Simulation summary

double-layer GaS with no interlayer rotation at the halfway point of the slip between AbbA BccB and AbbA CaaC stacking orders, 1 GPa pressure applied perpendicular to the layers, first letter is the lowest site, anion sites in capitals / optB86b-vdW (remark: not checked against measurements) / energy/enthalpy difference from AbbA BccB stacking: 21.22 meV per unit cell / vertical distance between the nearest atomic planes of adjacent layers: 3.077 angstrom